Simulation summary

| formula | space group | case | functional | remark | E<sub>surf</sub> with the bulk solid and H<sub>2</sub> molecules as reference states [J/m^2] |
|---|---|---|---|---|---|
| 2H-SiC | P63mc | (10-10) surface, 10.7 Å film, hydrogen-capped | DFT-PBE | - | -0.043 |
| SnSi5 | P3m1 | (11-20) surface, 8.0 Å film, hydrogen-capped | DFT-PBE | - | 0.070 |
| ordered Si<sub>0.5</sub>Ge<sub>0.5</sub>(1 0 0) slab | Pmma, no. 51 | 5.9 Å layer with hydrogen surface passivation | DFT-PBEsol | - | 0.260 |
| ordered Sn<sub>0.5</sub>Ge<sub>0.5</sub>(11-20) slab | P6<sub>3</sub>mc, no. 186 | 6.5 Å layer with hydrogen surface passivation | PBE+D3(BJ) | doubtful: it includes the strain energy of another functional's geometry | 0.555 |
| SnSi3 | Fmm2 | (010) surface, 19.2 Å film, hydrogen-capped | PET-MAD-S 1.6 (machine-learned potential) | - | 0.390 |
| Ge(1 1 1) slab | - | 16.3 Å layer with hydrogen surface passivation | PET-OMat-S (machine-learned potential) | - | 0.217 |
| ordered Si<sub>0.5</sub>Sn<sub>0.5</sub>(1 0 0) slab | Pmm2, no. 25 | 6.4 Å layer with hydrogen surface passivation | PET-OMat-S (machine-learned potential) | - | 0.162 |
| 2H-Si(10-10) slab | - | 6.6 Å layer with hydrogen surface passivation | revTPSS | doubtful: it includes the strain energy of another functional's geometry | 0.103 |
| ordered Si<sub>0.75</sub>Ge<sub>0.25</sub>(0 1 0) slab | Imm2, no. 44 | 19.3 Å layer with hydrogen surface passivation | rSCAN | doubtful: it includes the strain energy of another functional's geometry | 0.179 |
| 4H-C(0001) slab | - | 8.3 Å layer with hydrogen surface passivation | PW91 | - | -1.058 |
| ordered Ge<sub>0.75</sub>Si<sub>0.25</sub>(11-20) slab | R3m, no. 160 | 6.0 Å layer with hydrogen surface passivation | DFT-PBEsol | - | 0.309 |
| SnSi<sub>2</sub>Ge<sub>3</sub>(1 0 0) slab | I-4m2, no. 119 | 8.1 Å layer with hydrogen surface passivation | PET-MAD-S 1.6 (machine-learned potential) | - | 0.354 |
| ordered Sn<sub>0.25</sub>Si<sub>0.25</sub>Ge<sub>0.5</sub>(11-20) slab | P3m1, no. 156 | 4.1 Å layer with hydrogen surface passivation | DFT (LDA) | - | 0.246 |
| Sn<sub>2</sub>SiGe<sub>3</sub>(11-20) slab | P3m1, no. 156 | 8.4 Å layer with hydrogen surface passivation | DFT-PBE | doubtful: it includes the strain energy of another functional's geometry | 0.281 |
| SnSi<sub>2</sub>(1 1 0) slab | Imma, no. 74 | 5.8 Å layer with hydrogen surface passivation | DFT-PBE | - | 0.163 |
| Si<sub>3</sub>Ge<sub>2</sub>Sn(0 1 0) slab | Imm2, no. 44 | 4.0 Å layer with hydrogen surface passivation | DFT-PBEsol | - | 0.243 |
| Si<sub>3</sub>CGe<sub>2</sub>(1 0 0) slab | I-4m2, no. 119 | 5.5 Å layer with hydrogen surface passivation | DFT-PBE | doubtful: it includes the strain energy of another functional's geometry | -0.274 |
| GeSi<sub>5</sub>(0 1 0) slab | Imm2, no. 44 | 11.7 Å layer with hydrogen surface passivation | PET-MAD-S 1.6 (machine-learned potential) | - | 0.241 |
| ordered Sn<sub>0.5</sub>Ge<sub>0.25</sub>Si<sub>0.25</sub>(11-20) slab | P3m1, no. 156 | 8.4 Å layer with hydrogen surface passivation | DFT-r2SCAN | - | 0.103 |